| compound | space group | functional | result |
|---|---|---|---|
| VMg4PAs6 | Cm | r²SCAN | mass density 3.520 g cm⁻³; mean nearest-neighbor separation 2.401 angstrom; cell parameter a 7.165 angstrom; unit-cell edge length b 12.29 angstrom; unit-cell parameter c 6.735 angstrom; conventional unit cell angle β 90.74 degrees |
| ordered Sc0.4In0.6N | Imm2 | r²SCAN | mass density 5.544 g cm⁻³; mean nearest-neighbor separation 2.122 angstrom; cell parameter a 3.508 angstrom; unit-cell edge length b 17.41 angstrom; unit-cell parameter c 4.948 angstrom; average distance from the In site to its 4 nearest neighbors 2.166 angstrom |